DFT results

DFT-PBEsol gives the (001) surface of Ti3Nb2N5 (Immm) (7.6 Å film) a density of states within about 0.2 eV of the Fermi energy of 0.507 states/eV per atom. DFT-PBE gives a (10-10) slab of Al5W (P6322, #182) (4.2 Å thin film) a density of states within about 0.2 eV of the Fermi energy of 0.728 states/eV per atom. DFT-PBEsol gives VHf2C3 (Immm, #71) a mean bond length at the V site for 6-fold coordination of 2.194 Å. DFT (r2SCAN) predicts that a (110) slab of ZnCuAgPt (Pmm2, #25) (11.2 Å thin film) has a mean NN distance of 2.601 Å, a film thickness t from the outermost nuclear positions of 9.325 Å and a closest atom–atom distance of 2.558 Å. DFT (LDA) gives a (001) slab of Mo4Nb3 (C2/m, #12) (14.2 Å thin film) a density of states within about 0.2 eV of the Fermi energy of 0.786 states/eV per atom. DFT (r2SCAN) gives an isolated sheet of γ-gallium(II) selenide (R3m, #160) (number of layers: 1) an EA of 3.64 eV. When GaSe (phase not stated) is measured, the electron affinity is 3.35 eV. hybrid DFT (HSE06) predicts that an isolated sheet of Bi5SbTe9 has an EA of 4.40 eV. DFT (r2SCAN) gives layered hexagonal aluminium nitride (remark: doubtful: it includes the strain energy of another functional's geometry) a ΔHf of -1.49 eV per atom. Experiment gives AlN (P63mc) a formation enthalpy of -76.1 kcal/mol (298 K, dissociation pressure). DFT-PBEsol gives V_{Si}^× (site 3 of 3) in Ge3Si3N8 (Pm, #6) (28 atoms per supercell) a net magnetic moment of the simulation cell (spin only) of 4 Bohr magnetons. DFT-PBE gives a (010) slab of tantalum(V) oxide (Cmmm, #65) (19.7 Å thin film) an EA of 4.61 eV. Experiment gives Ta2O5 (phase not stated) an electron affinity of 3.3 eV. DFT-PBE predicts that a (010) slab of Zn2CdSe3 (Imm2, #44) (12.5 Å thin film) has a calculated lowest direct bandgap of 1.363 eV. DFT-PBEsol gives a (11-20) slab of wurtzite mercuric selenide (6.5 Å thin film) an EA of 4.47 eV. DFT (r2SCAN) predicts that a film with its surfaces parallel to the (110) planes of CaSrPBr (ca. 9 Å thick, in the ordered crystal's own setting) has an E_vac − E_VBM of 3.39 eV. PBEsol+D3 predicts that Sn_{In} in In4Sb3As (P-43m, #215) (substitution level 1/16) (remark: doubtful: it includes the strain energy of another functional's geometry) has a substitutional energy of 0.40 eV. SevenNet-l3i5 (machine-learned potential) gives a (11-20) slab of MoW2N3 (P-6m2, #187) (8.5 Å thin film) a surface energy γ of 1.69 J/m^2. revPBE gives a (110) slab of rock salt scandium monobismuthide (Fm-3m, #225) (6.3 Å thin film) a work function φ of 3.64 eV.